When Mg3ZnS2Te2 (C2, no. 5) is calculated with PBEsol+D3(BJ)+U (remark: doubtful: it includes the strain energy of another functional's geometry), the mixing enthalpy with respect to I-42d Mg2STe and I-42d Zn2STe is 9.226 meV per atom.